Task: estimate the DFT-PBEsol result for Pd_{Ni} in C1b NiMnSb (1 in every 8 substituted).
Answer: substitution energy 0.01 eV

Task: estimate the r2SCAN+SOC result for Cl_{Te} (site 3 of 3) in La6GeTe5 in C2/m (1 in every 15 substituted) (remark: doubtful: it includes the strain energy of another functional's geometry).
Answer: substitution energy 0.19 eV

Task: estimate the r2SCAN+SOC result for Pb_{In} (site 1 of 2) in Au12CuIn3 in P4/mmm (1 in every 6 substituted) (remark: doubtful: it includes the strain energy of another functional's geometry).
Answer: substitution energy 1.15 eV

Q: What does LAK give for Ir substituting for Mg in MgSiO3 post-perovskite in Cmcm (1 in 6) (remark: doubtful: it includes the strain energy of another functional's geometry)?
A: The substitution energy is 8.44 eV.

Q: What does DFT-r2SCAN give for Nb_{Si} in Ta2Si (ditantalum silicide) in I4/mcm (1 in every 8 substituted)?
A: The substitution energy is 4.10 eV.

Task: estimate the BEEF-vdW result for Ga_{Ge} in BaAg2GeSe4 in I222 (1 in every 4 substituted) (remark: doubtful: it includes the strain energy of another functional's geometry).
Answer: substitution energy -0.54 eV

Task: estimate the MACE-MPA-0 (machine-learned potential) result for Br_{I} in Na2ScO6I in R-3 (1 in every 4 substituted).
Answer: substitution energy 4.47 eV

Q: What does MACE-MPA-0 (machine-learned potential) give for Pt_{Co} in ThCr2Si2-type LaCo2Si2 (1 in every 10 substituted)?
A: The substitution energy is -0.79 eV.

Task: estimate the DFT (LDA) result for Ni_{Cu} in UCuAs2 in P4/nmm (1 in every 8 substituted) (remark: doubtful: it includes the strain energy of another functional's geometry).
Answer: substitution energy -0.72 eV

Q: What does MACE-MPA-0 (machine-learned potential) give for Au_{Rh} (site 2 of 2) in HfNbRh6 in P-6m2 (1 in every 18 substituted)?
A: The substitution energy is 0.50 eV.

Q: What does DFT-PBEsol give for Ru_{Nb} in LiNbO2 (lithium niobite) in P63/mmc (1 in every 8 substituted)?
A: The substitution energy is 5.36 eV.

Task: estimate the PET-OMat-S (machine-learned potential) result for I_{Te} (6-fold site) in Nb3Te4 in P63/m (1 in every 16 substituted).
Answer: substitution energy 0.89 eV

Q: What does DFT-r2SCAN give for Sn_{B} in chalcopyrite CuBS2 (1 in every 8 substituted)?
A: The substitution energy is 2.47 eV.

Q: What does optB88-vdW give for Ga_{B} in YNi3AuB in P-31m (1 in every 6 substituted) (remark: doubtful: it includes the strain energy of another functional's geometry)?
A: The substitution energy is 1.72 eV.

Q: What does DFT-r2SCAN give for Ag_{Mo} in Mg2Mo3O8 in P63mc (1 in every 6 substituted) (remark: doubtful: this method may have relaxed the cell to another structure than the given one)?
A: The substitution energy is 5.32 eV.

Task: estimate the HSE06+D3(BJ) result for Al_{Sn} (site 2 of 2) in Zr2Sn3S10 in P-3m1 (1 in every 9 substituted) (remark: doubtful: it includes the strain energy of another functional's geometry).
Answer: substitution energy -0.07 eV